Simulation summary

Task: estimate the r²SCAN+rVV10 on rescaled r²SCAN geometries result for Br at a vacancy trap site in copper (Cu) (space group Fm-3m) (vacancies in thermal equilibrium, HBr and H2 partial pressures of 1 bar each, neglecting compound formation) (remark: not checked against measurements).
Answer: log10 of the solubility in Br atoms per host atom (100 °C) -40.7, log10 of the solubility in Br atoms per host atom (400 °C) -24.5 and log10 of the solubility in Br atoms per host atom (800 °C) -17.0